Simulation summary

Formula & Space group & Case & Functional & Remark & Result \\
\hline
normal spinel magnesium aluminium oxide & - & lithium-on-aluminum substitution & HSE06 & - & most positive stable charge state 1 e; lowest thermodynamically stable charge state -2 e \\
BiSbTe₃ & P2/m & germanium-on-bismuth substitution, atomically ordered alloy & r2SCAN+rVV10 with HSE06 band edges & this method missed its lab check & most positive stable charge state 0.00 e; lowest thermodynamically stable charge state -1 e \\
monoclinic diarsenic triselenide & - & gold-on-arsenic substitution, 4e position, CN = 3 (Se), average neighbour distance 2.43 Å & r2SCAN+rVV10 with HSE06 band edges & a charge may not be stable & most positive stable charge state 2 e \\
Zn₄SeS₃ & P-43m & gallium-on-zinc substitution, atomically ordered alloy & DD-RSH-CAM & a further charge may be stable; this method missed its lab check & most positive stable charge state 1 e; lowest thermodynamically stable charge state -1 e \\
Ge₄Se₃S & P-1 & hydrogen-on-sulfur substitution, atomically ordered alloy & r2SCAN+rVV10 with HSE06 band edges & a further charge may be stable; this method missed its lab check & most positive stable charge state 1 e; lowest thermodynamically stable charge state -1 e \\
2H-molybdenum(IV) selenide & P6₃/mmc & interstitial iron atom & HSE06 & a lower state may be missing; this method missed its lab check & most positive stable charge state 2 e \\
rhombohedral yttrium oxide fluoride & - & rhodium-on-yttrium substitution & HSE06 & a charge may not be stable; the carriers may be the host's own & most positive stable charge state 3 e \\
CuAu-ordered AlGaAs₂ & P-4m2 & potassium-on-gallium substitution, atomically ordered alloy & r2SCAN with HSE06 band edges & a further charge may be stable & most positive stable charge state 1 e; lowest thermodynamically stable charge state -2 e \\
Zn₃MgSe₄ & P-43m & chromium-on-magnesium substitution, atomically ordered alloy & r2SCAN with HSE06 band edges & a charge may not be stable; this method missed its lab check & most positive stable charge state 2 e \\
MgZnSe2 & P-4m2 & Ag on Zn's site, an ordered alloy & r2SCAN+rVV10 with HSE06 band edges & a further charge may be stable; this method missed its lab check & most positive stable charge state 0.00 e; lowest thermodynamically stable charge state -1 e \\
hafnium zirconate (HfZrO₄) & Cmmm & interstitial gold atom & HSE06 & a further charge may be stable; a lower state may be missing; the carriers may be the host's own; this method missed its lab check & most positive stable charge state 5 e; lowest thermodynamically stable charge state -1 e \\
zincblende cadmium(II) telluride & - & interstitial zinc atom & DD-RSH-CAM & a further charge may be stable; a lower state may be missing; this method missed its lab check & most positive stable charge state 2 e; lowest thermodynamically stable charge state 0.00 e \\
rhombohedral Sb2Te3 & R-3m & Re on Sb's site & DD-RSH-CAM & a lower state may be missing; this method missed its lab check & most positive stable charge state 1 e \\
Aurivillius-phase strontium bismuth tantalum oxide & Cmc2₁ & zinc-on-bismuth substitution & HSE06 & a further charge may be stable; not checked against measurements & most positive stable charge state 2 e; lowest thermodynamically stable charge state -1 e \\